rVV10 run on MoTaSe4 (Pmma), nanosheet, 1 monolayer finished: formation energy = -0.55 eV per atom
r2SCAN+D3(BJ) run on AlGaSe3 (C2/m) finished: formation energy = -0.74 eV per atom
PET-OMAD-S (machine-learned potential) run on WNbTa2C4 (R3m) finished: formation energy = -0.46 eV per atom
GGA-PBEsol run on TiK2F5 (Immm) finished: formation energy = -3.13 eV per atom